Calculated properties

## Si2ON2 in Cmc21, point defect Sb_Si
hybrid DFT (HSE06) results
zero-phonon energy for electron capture at a centre of charge 0: 3.31 eV
dFC (electron capture, initial charge state 0): 1.36 eV
⟨ħω⟩ (e⁻ capture, initial q = 0): 81 meV
lower bound on the Huang–Rhys factor S for electron capture in charge state 0: 16.8
configuration-coordinate crossing-point barrier for electron capture by the 0 charge state: 0.70 eV
free-to-bound emission peak (radiative electron capture, initial q = 0): 1.95 eV

## CaNi4O8 in R-3m, neutral point defect V_Ca, Ca-rich chemical potentials
r²SCAN+U results
defect formation enthalpy ΔHf: 9.10 eV

## tetradymite (Bi2Te2S) in R-3m, neutral point defect V_S, S-rich chemical potentials
r²SCAN+rVV10 results
formation energy before geometry optimization: 2.27 eV
net magnetic moment change Δμ: 0.0 μ_B

## K2Zn(NH2)4(110) surface in P-1, 2 H termination above H, from the bulk band edges
hybrid DFT (HSE06) results
VBM depth below vacuum: 4.36 eV